First-principles data

According to r²SCAN+rVV10, a CoGe2(111) [Cmce]/ScAlN2(100) [Pmc2_1] [wurtzite (11-20)] stack has a shortest distance across of 1.91 Å and an interface dipole of 3.41 eV.
According to r²SCAN+rVV10, Cmcm ZrGe2(010) on Fm-3m PbS(100) (remark: this method failed a lab check: work of separation) has a work of separation of 1.49 J/m².
According to r²SCAN+rVV10 with HSE06 band edges, InGaO3(10-12) [P6_3/mmc] on an AgInO2(01-12) [R-3m] substrate has a valence offset (film less substrate) of -1.35 eV and a conduction offset (film less substrate) of 0.329 eV.
According to r²SCAN+rVV10, a Ni3S2(10-11) [R32]/CaCN2(01-12) [R-3m] stack (remark: this method failed a lab check: work of separation) has a work of separation of 0.622 J/m².
At the HSE06 + SOC level, an In0.4375Al0.4375Ga0.125As0.875P0.125/Zn0.5625Cd0.4375S0.375Te0.625 heterostructure on InP(110) shows a hole barrier from the first layer into the second of 0.0332 eV, a calculated first layer's gap of 1.33 eV and a calculated second layer's gap of 1.47 eV.
At the r²SCAN+rVV10 with HSE06 band edges level, SrHBr(001) [P4/nmm] on a CaO2H2(0001) [P-3m1] substrate shows a valence offset (film less substrate) of -0.992 eV and a conduction offset (film less substrate) of -2.36 eV.
At the r²SCAN+rVV10 with HSE06 band edges level, P63/m Ca5P3O12F(0001) on P63/mmc MoTe2(0001) shows a valence offset (film less substrate) of -2.21 eV and a conduction offset (film less substrate) of 4.13 eV.
At the r²SCAN+rVV10 with HSE06 band edges level, MgCu2(100) [Fd-3m] deposited on SrF2(111) [Fm-3m] (remark: this method failed a lab check: a barrier's change between two metals on one substrate) shows an electron barrier of 1.94 eV and a hole barrier of 7.13 eV.